First-principles data

LaPtBi₂ (space group P4/nmm, tetragonal) by rev-vdW-DF2 => electronic DOS in a window of about ±0.2 eV centered on the Fermi energy 0.704 states/eV per atom
TaHfMo₄ (space group P-3m1, trigonal) by optB88-vdW => electronic DOS in a window of about ±0.2 eV centered on the Fermi energy 0.703 states/eV per atom
HfAuAgZn (space group F-43m, cubic) by PBEsol => electronic DOS in a window of about ±0.2 eV centered on the Fermi energy 0.359 states/eV per atom, mean carrier speed at the Fermi energy 6.347 10⁵ m/s, Voigt–Reuss–Hill shear modulus 23.71 GPa, E_Hill 67.46 GPa, C11 151.6 GPa, C12 142.1 GPa
TaGaP (space group P4/nmm), on the lattice of TaSiP by WC => electronic DOS in a window of about ±0.2 eV centered on the Fermi energy 0.358 states/eV per atom
VWCN (space group Pmn2₁, orthorhombic) by OFR2 => electronic DOS in a window of about ±0.2 eV centered on the Fermi energy 0.134 states/eV per atom
Ti₃Sn (space group Pm-3m, cubic), under uniaxial strain of +1% in the [111] direction by HSEsol => electronic DOS in a window of about ±0.2 eV centered on the Fermi energy 0.824 states/eV per atom, energy difference ΔE with respect to the unstrained lattice 1.402 meV per atom, applied uniaxial stress (σ > 0 for tension) 2.512 GPa
BaAl₂SiSn (space group P3m1, trigonal) by HSE06 => electronic DOS in a window of about ±0.2 eV centered on the Fermi energy 0.148 states/eV per atom, C11 92.69 GPa, C12 33.87 GPa, C13 27.02 GPa, C33 94.00 GPa, C44 -22.00 GPa
ZrCuPdAl (space group F-43m, cubic) by HSE06 => electronic DOS in a window of about ±0.2 eV centered on the Fermi energy 0.274 states/eV per atom, mean carrier speed at the Fermi energy 5.555 10⁵ m/s
La₄Mg₃Ga (space group R-3m, rhombohedral) by WC => electronic DOS in a window of about ±0.2 eV centered on the Fermi energy 1.088 states/eV per atom
Sc2HfCu2 (space group P-3m1) by HSE06 => electronic DOS in a window of about ±0.2 eV centered on the Fermi energy 0.438 states/eV per atom
ZrAl3-type Pd₃In, under uniaxial strain of +2% in the [001] direction, other dimensions fixed by LDA => electronic DOS in a window of about ±0.2 eV centered on the Fermi energy 0.430 states/eV per atom
Ta₂VSi₂ (space group P4/mbm, tetragonal) by r²SCAN => electronic DOS in a window of about ±0.2 eV centered on the Fermi energy 0.633 states/eV per atom
Hf₃Se₄Te₂ (space group C2/m, monoclinic), -4.5% isotropic strain within the (100) plane by r2SCAN+rVV10 => electronic DOS in a window of about ±0.2 eV centered on the Fermi energy 0.149 states/eV per atom
Cu2Si (space group P-62m) by LDA => electronic DOS in a window of about ±0.2 eV centered on the Fermi energy 0.233 states/eV per atom
Y₃SiC (space group Pm-3m, cubic), constrained to the Sc₃SiC lattice by HSE06 => electronic DOS in a window of about ±0.2 eV centered on the Fermi energy 0.252 states/eV per atom
C15 NbCr2 (space group Fd-3m), -0.8% uniaxial strain along [001] by r²SCAN => electronic DOS in a window of about ±0.2 eV centered on the Fermi energy 0.995 states/eV per atom, energy difference ΔE with respect to the unstrained lattice 0.358 meV per atom, applied uniaxial stress (σ > 0 for tension) -1.069 GPa